Calculated properties

hafnia (Pca21), N_O–Ti_Hf center, C1-symmetric defect at the 3-fold O site, q = +1; r²SCAN; d(N–O) at the defect 1.510 Å; net μ_spin 0 Bohr magnetons